Calculated properties

formula & case & method & remark & result \\
\hline
the transition state in the aqueous cleavage of the Hf-O bond of Hf(OH)3-OHf(OH)3 (a cluster model of HfO2) by OH⁻ & 2 further explicit waters, etchant at 1 mol/L, hydrolysis; at this point: Hf-O breaks & B3LYP-D4/C-PCM & - & Hf–O distance to the leaving group 3.287 Å; imaginary frequency magnitude 87 1/cm \\
Hf(OH)3–OSi(OH)3 in an aqueous environment & initial state, bond at the dash not yet attacked & B3LYP-D4/C-PCM & - & Hf–O distance to the leaving group 1.987 Å \\
gaseous HfOCl⁺ & singlet, cation of: chlorooxohafnium & ωB97X-D3(BJ) & - & distance between Hf and O 1.701 Å; distance between Hf and Cl 2.275 Å; bond angle ∠(Cl–Hf–O) 108 ° \\
the product complex of the gas-phase reaction Hf(CH3O)3Cp + HOSiH2OSiH2OH → Hf(OSiH2OSiH2OH)(CH3O)2Cp + CH3OH & singlet; second reactant: a molecular model of a pair of neighbouring silanols; surface modeled: silica & ωB97X-D3(BJ) & - & distance between the Hf and O atoms whose bond is broken in the reaction 2.38 Å; Hf–O Mayer BO (bond cleaved in the reaction) 0.31; distance between the H and O atoms whose bond is broken in the reaction 2.16 Å; H–O Mayer BO (bond cleaved in the reaction) 0.00; separation of the hafnium and oxygen atoms between which the reaction forms a bond 2.06 Å; Mayer bond order of the Hf–O bond formed in the reaction 0.72 \\
gas-phase reaction Hf(CH3O)(MeCp)2(CH3) + cyclo[NHSiH2NHSiH2] → Hf(cyclo[NSiH2NHSiH2])(MeCp)2(CH3) + CH3OH & second reactant: a molecular model of a silazane ring of two Si; surface modeled: silicon nitride & ωB97X-D3(BJ) & - & R_Hf–O (reacting bond in reactant 1) 1.95 Å; Hf-O Mayer BO (reacting bond, reactant 1) 1.03; Hirshfeld stockholder charge of the first reactant's hafnium atom 0.56 e \\
Hf(CH3O)4 + Si2H6 → Hf(CH3O)3(SiH3) + SiH3OCH3 (silylation, gas phase) & - & ωB97X-D3(BJ) & - & R_Hf–O (reacting bond in reactant 1) 1.93 Å; Hf-O Mayer BO (reacting bond, reactant 1) 0.98; Hirshfeld stockholder charge of the first reactant's hafnium atom 0.88 e; length of the reacting Si–Si bond in the second reactant 2.33 Å; Si–Si Mayer BO (reacting bond of reactant 2) 0.95; Si Hirshfeld charge (reaction site, second reactant) 0.2 e \\
the gas-phase reaction Hf(N(CH3)2)3Cp + HOSiH2OSiH2OH → Hf(OSiH2OSiH2OH)(N(CH3)2)3 + CpH & second reactant: a molecular model of a pair of neighbouring silanols; surface modeled: silica & ωB97X-D3(BJ) & the new group bends back onto the metal, which a surface may not allow; a species has a lower, rearranged form & length of the new hafnium–oxygen bond in the first reaction product 2.00 Å; MBO of the newly formed Hf–O bond in product 1 0.89; length of the new hydrogen–oxygen bond in the first reaction product 1.02 Å; MBO of the newly formed H–O bond in product 1 0.76; Hirshfeld charge of Hf in the first product 0.74 e \\
transition state in the aqueous cleavage of the Hf-O bond of Hf(OH)3-OZr(OH)3 (a cluster model of doped or mixed HfO2) by water & 3 further explicit waters, in pure water, hydrolysis; at this point: Hf-O breaks & B3LYP-D4/C-PCM & - & Hf–O distance to the leaving group 3.112 Å; imaginary frequency magnitude 117 1/cm \\